First-principles data

Q: What does self-consistent HSE06 on r2SCAN+rVV10 geometries give for the short-circuited ZrB$_2$/wz-Al$_{0.67}$Sc$_{0.33}$N/ZrB$_2$ heterostructure (Zr-terminated electrodes, all layers (0001)-oriented) (single-domain ordered alloy film of 8 cation planes, less abundant cation in zigzag chains, atomically sharp contacts to AlB$_2$-type ZrB$_2$ strained to the film) (remark: not checked against measurements; carriers spilled into the film in r2SCAN+rVV10, so barriers and fields reflect a pinned band edge, not the interface; a hybrid is unreliable in the metal)?
A: The through-thickness electric field in the film (positive along P, negative against it) is 10.4 MV/cm.

Q: What does RPBE on r2SCAN+rVV10 geometries give for a short-circuited TiN(111)/Al$_{0.67}$Sc$_{0.33}$N(0001)/TiN(111) capacitor with a wurtzite film and Ti-terminated electrodes (8 cation planes thick, ordered alloy with zigzag chains of the rarer cation, rock-salt TiN strained to fit the film, abrupt single-domain model, with 2/3 N added for each outermost cation at its top interface, polarized away from the top interface) (remark: not checked against measurements; the electrode is strained by up to 5.6%; an electrode reconstructed)?
A: The through-thickness electric field in the film (positive along P, negative against it) is -1.1 MV/cm.

Q: What does r2SCAN+rVV10 give for a short-circuited VN(111)/HfO$_2$(111)/VN(111) capacitor with a ferroelectric Pca2_1 film and V-terminated electrodes (thickness: 6 cation planes, electrodes: VN (B1) strained to the film, model: abrupt single-domain, P reference: cubic fluorite) (remark: not checked against measurements; the electrode is strained by up to 7.3%; an electrode reconstructed)?
A: The through-thickness electric field in the film (positive along P, negative against it) is 1.1 MV/cm.

Task: estimate the RPBE on r2SCAN+rVV10 geometries result for a shorted FeCAP made of (001)-oriented Pca21 HfO$_2$ and (111)-oriented, nitrogen-terminated TaN electrodes (thickness: 8 cation planes, electrodes: TaN (B1) strained to the film, model: abrupt single-domain, P reference: cubic fluorite) (remark: not checked against measurements; an electrode reconstructed).
Answer: through-thickness electric field in the film (positive along P, negative against it) 8.4 MV/cm

Task: estimate the RPBE on r2SCAN+rVV10 geometries result for a shorted capacitor of polar (Pca21) Hf0.5Zr0.5O2 (111) between Al(111) electrodes (6 cation planes thick, ordered alloy, fcc Al strained to fit the film, abrupt single-domain model, polarization counted from cubic fluorite) (remark: not checked against measurements).
Answer: through-thickness electric field in the film (positive along P, negative against it) 0.5 MV/cm

Q: What does PBEsol on r2SCAN+rVV10 geometries give for a short-circuited W(110)/Hf$_{0.5}$Zr$_{0.5}$O$_2$(001)/W(110) capacitor with a polar Pca2_1 film (8 cation planes thick, ordered alloy, bcc W strained to fit the film, abrupt single-domain model, polarization counted from cubic fluorite, with 1/2 O added and 1/2 H added for each outermost cation at its top interface, polarized away from the top interface) (remark: not checked against measurements)?
A: The through-thickness electric field in the film (positive along P, negative against it) is 1.1 MV/cm.

Q: What does LDA on r2SCAN+rVV10 geometries give for a shorted capacitor of tetragonal (P4mm) KNbO3 (001) between Pd(001) electrodes (17 cation planes thick, ending in NbO2, fcc Pd strained to fit the film, abrupt single-domain model) (remark: not checked against measurements; sensitive to the k-mesh; carriers spilled into the film in r2SCAN+rVV10, so barriers and fields reflect a pinned band edge, not the interface)?
A: The through-thickness electric field in the film (positive along P, negative against it) is -1.0 MV/cm.

Task: estimate the RPBE on r2SCAN+rVV10 geometries result for a short-circuited CoSi$_2$(001)/AlN(0001)/CoSi$_2$(001) capacitor with a wurtzite film and Si-terminated electrodes (8-cation-layer film, CaF2-type CoSi$_2$ strained to the film lattice, abrupt monodomain model) (remark: not checked against measurements; an electrode reconstructed).
Answer: through-thickness electric field in the film (positive along P, negative against it) 6.3 MV/cm

Task: estimate the PBEsol on r2SCAN+rVV10 geometries result for a metal-ferroelectric-metal stack of (001)-oriented P4mm PbTiO$_3$ and Pt(001) electrodes at zero bias (16 cation planes thick, ending in TiO2 below and PbO above, fcc Pt strained to fit the film, abrupt single-domain model, polarized away from the top interface) (remark: not checked against measurements; a band edge is near the Fermi level in r2SCAN+rVV10, so carriers may spill into the film).
Answer: through-thickness electric field in the film (positive along P, negative against it) -3.4 MV/cm

Q: What does RPBE on r2SCAN+rVV10 geometries give for a metal-ferroelectric-metal stack of (001)-oriented P4mm BaTiO$_3$ and Ag(001) electrodes at zero bias (16 cation planes thick, ending in TiO2 below and BaO above, fcc Ag strained to fit the film, abrupt single-domain model, polarized toward the top interface) (remark: not checked against measurements; carriers spilled into the film in r2SCAN+rVV10, so barriers and fields reflect a pinned band edge, not the interface)?
A: The through-thickness electric field in the film (positive along P, negative against it) is 0.0 MV/cm.

Task: estimate the LDA on r2SCAN+rVV10 geometries result for a w-Al$_{0.67}$Sc$_{0.33}$N(0001) capacitor (Pt(111) electrodes, shorted, V = 0) (8 cation planes thick, ordered alloy with zigzag chains of the rarer cation, fcc Pt strained to fit the film, abrupt single-domain model, with 2/3 N added for each outermost cation at its top interface, polarized away from the top interface) (remark: not checked against measurements; an electrode reconstructed).
Answer: through-thickness electric field in the film (positive along P, negative against it) -1.1 MV/cm

Task: estimate the r2SCAN+rVV10 result for a short-circuited TiN(111)/AlN(0001)/TiN(111) capacitor with a wurtzite film and N-terminated electrodes (8 cation layers thick, rock-salt TiN strained to match the film, abrupt interfaces, single domain) (remark: not checked against measurements; an electrode reconstructed; sensitive to the k-mesh).
Answer: through-thickness electric field in the film (positive along P, negative against it) 2.3 MV/cm

Task: estimate the LDA on r2SCAN+rVV10 geometries result for tetragonal (P4mm) BaTiO$_3$(001) sandwiched between NiO$_2$-terminated LaNiO$_3$(001) electrodes under short-circuit conditions (17 cation layers, BaO-terminated, cubic perovskite LaNiO$_3$ strained to match the film, abrupt interfaces, single domain) (remark: not checked against measurements; sensitive to spin; a band edge is near the Fermi level in r2SCAN+rVV10, so carriers may spill into the film).
Answer: through-thickness electric field in the film (positive along P, negative against it) -1.5 MV/cm

Q: What does r2SCAN+rVV10 give for a shorted capacitor of polar (Pca21) Hf0.5Zr0.5O2 (001) between Ni(110) electrodes (8 cation planes thick, ordered alloy, fcc Ni strained to fit the film, abrupt single-domain model, polarization counted from cubic fluorite) (remark: not checked against measurements)?
A: The through-thickness electric field in the film (positive along P, negative against it) is 3.3 MV/cm.

Q: What does TASK on r2SCAN+rVV10 geometries give for a short-circuited Ru(0001)/Hf$_{0.5}$Zr$_{0.5}$O$_2$(111)/Ru(0001) capacitor with a polar Pca2_1 film (hcp ruthenium strained onto a cation-ordered film of 6 cation planes, sharp-interface monodomain model, P relative to the cubic CaF₂-type structure, 1/2 oxygen atom inserted per terminal cation at the upper interface, polarized from top to bottom) (remark: not checked against measurements)?
A: The through-thickness electric field in the film (positive along P, negative against it) is -2.2 MV/cm.

Task: estimate the RPBE on r2SCAN+rVV10 geometries result for a shorted capacitor of tetragonal (P4mm) BaTiO3 (001) between Ni-ended NiAl(001) electrodes (17 cation planes thick, ending in BaO, CsCl-type NiAl strained to fit the film, abrupt single-domain model) (remark: not checked against measurements).
Answer: through-thickness electric field in the film (positive along P, negative against it) -0.6 MV/cm

Task: estimate the TASK on r2SCAN+rVV10 geometries result for a shorted FeCAP made of (001)-oriented Pca21 HfO$_2$ and (111)-oriented, titanium-terminated TiN electrodes (thickness: 6 cation planes, electrodes: TiN (B1) strained to the film, model: abrupt single-domain, P reference: cubic fluorite) (remark: not checked against measurements; the film is so thin that its interfaces distort its middle).
Answer: through-thickness electric field in the film (positive along P, negative against it) 0.6 MV/cm

Q: What does TASK on r2SCAN+rVV10 geometries give for a w-Al$_{0.67}$Sc$_{0.33}$N(0001) capacitor (Al(111) electrodes, shorted, V = 0) (8 cation planes thick, ordered alloy with zigzag chains of the rarer cation, fcc Al strained to fit the film, abrupt single-domain model, with 1/3 N removed and 1/3 O added for each outermost cation at its top interface, polarized away from the top interface) (remark: not checked against measurements)?
A: The through-thickness electric field in the film (positive along P, negative against it) is 1.8 MV/cm.

Task: estimate the RPBE on r2SCAN+rVV10 geometries result for a metal-ferroelectric-metal stack of (001)-oriented P4mm BaTiO$_3$ and Al(001) electrodes at zero bias (17 cation planes thick, ending in BaO, fcc Al strained to fit the film, abrupt single-domain model) (remark: not checked against measurements; an electrode reconstructed; sensitive to spin; carriers spilled into the film in r2SCAN+rVV10, so barriers and fields reflect a pinned band edge, not the interface; rough, as the potential in the film isn't linear).
Answer: through-thickness electric field in the film (positive along P, negative against it) -0.1 MV/cm

Q: What does PBEsol on r2SCAN+rVV10 geometries give for a short-circuited Pd(111)/HfO$_2$(001)/Pd(111) capacitor with a polar Pca2_1 film (8 cation layers thick, fcc Pd strained to match the film, abrupt interfaces, single domain, polarization referenced to cubic fluorite) (remark: not checked against measurements; the electrode is strained by up to 5.3%; an electrode reconstructed)?
A: The through-thickness electric field in the film (positive along P, negative against it) is 2.2 MV/cm.

Task: estimate the r2SCAN+rVV10 result for a short-circuited ZrN(111)/Al$_{0.67}$Sc$_{0.33}$N(0001)/ZrN(111) capacitor with a wurtzite film and N-terminated electrodes (thickness = 8 cation planes, lower-concentration cation in ordered zigzag chains, misfit strain applied to the rock-salt ZrN electrodes, abrupt interfaces and a single domain assumed) (remark: not checked against measurements; an electrode reconstructed).
Answer: through-thickness electric field in the film (positive along P, negative against it) -4.6 MV/cm

Q: What does LDA on r2SCAN+rVV10 geometries give for a shorted capacitor of polar (Pca21) Hf0.5Zr0.5O2 (001) between Ti-ended TiN(111) electrodes (8 cation planes thick, ordered alloy, rock-salt TiN strained to fit the film, abrupt single-domain model, polarization counted from cubic fluorite, with 1/2 F added for each outermost cation at its top interface, polarized toward the top interface) (remark: not checked against measurements; sensitive to spin)?
A: The through-thickness electric field in the film (positive along P, negative against it) is -0.9 MV/cm.

Q: What does RPBE on r2SCAN+rVV10 geometries give for a shorted MIM capacitor with a wurtzite AlN(0001) layer and SrMoO$_3$(001) electrodes (MoO$_2$ termination) (8 cation planes thick, cubic perovskite SrMoO3 strained to fit the film, single domain) (remark: not checked against measurements; an electrode reconstructed; an interface reacted; sensitive to spin)?
A: The through-thickness electric field in the film (positive along P, negative against it) is -7.1 MV/cm.

Q: What does TASK on r2SCAN+rVV10 geometries give for a short-circuited TaN(111)/Al$_{0.75}$Sc$_{0.25}$N(0001)/TaN(111) capacitor with a wurtzite film and Ta-terminated electrodes (thickness = 8 cation planes, lower-concentration cation in ordered zigzag chains, misfit strain applied to the rock-salt TaN electrodes, abrupt interfaces and a single domain assumed) (remark: not checked against measurements; an electrode reconstructed)?
A: The through-thickness electric field in the film (positive along P, negative against it) is 1.7 MV/cm.